DFT results

At the RPBE//rev-vdW-DF2 level, adsorbed CH3C(CH2)(CH3)NH2 on Mo(110) (remark: the same calculation in rev-vdW-DF2 missed its lab check) shows a formation energy (against CH4(g), NH3(g) and H2(g)) of 3.30 eV.

At the r2SCAN+rVV10//rev-vdW-DF2 level, cyclo[CH(O)CHCHCHCH] adsorbed on Co(0001) (remark: the same calculation in rev-vdW-DF2 missed its lab check) shows a formation energy (against H2O(g), CH4(g) and H2(g)) of 5.37 eV.

According to HISS, a self-trapped-hole peroxide center with net charge +2 in amorphous In-Ga mixed oxide ([In]:[Ga] = 1:2) (mean over sites at the top of the valence band, Fermi level at the conduction band minimum, against the perfect film) (remark: a learned potential made the glass; not checked against measurements, and a related check on crystals missed) has a formation energy (charge +2) of 4.46 eV.

At the HSE06 level, a Si vacancy near the interface of pseudomorphic Si0.5Ge0.5 on Si(001) (3.4 Å into the Si from interface 1, at a site bonded to 4 Si, Fermi level at the VBM of Si0.5Ge0.5, against Si) (remark: one site in one model; the defect moves or rebonds away from this site; not checked against measurements) shows a formation energy (charge -1) of 4.37 eV.

According to HISS, V_O near the a-HfO2/a-InGaZnO4 interface (0.9 Å into the amorphous InGaZnO4 from interface 2, at a site bonded to 2 Ga + 1 Hf, Fermi level at the VBM of amorphous InGaZnO4, against O2 molecules) (remark: one site in one model; a nearby site is lower; a lower state of another sort isn't counted; a lower structure may be missing; not checked against measurements) has a formation energy (charge +2) of -3.46 eV.

According to HSE06 (relaxed in HSE06), the N2 interstitial in amorphous In-Ga oxide with a cation ratio of In:Ga = 1:1 (at a site beside a void where it rests at charge 0 as an N2 molecule, with N bonded to no metal, and N bonded to no metal, Fermi level at the conduction band minimum, against N2 gas) (remark: a learned potential made the glass; not checked against measurements; without dispersion; one site in one model) has a formation energy (charge 0) of 1.44 eV.

According to DD-PBE0, amorphous indium gallium oxide (1:5 In:Ga) with one O replaced by Cl (at an O site originally bonded to Ga at 1.85 Å, Ga at 1.86 Å, In at 2.18 Å, Fermi level at the conduction band minimum, against ½Cl2 and ½O2) (remark: a learned potential made the glass; not checked against measurements; one site in one model) has a formation energy (charge +1) of 2.83 eV.

At the r2SCAN+rVV10//rev-vdW-DF2 level, cyclo[CH2CH2CH2CHCHCH] adsorbed on Ni(111) (remark: the same calculation in rev-vdW-DF2 missed its lab check) shows a formation energy (against CH4(g) and H2(g)) of 4.88 eV.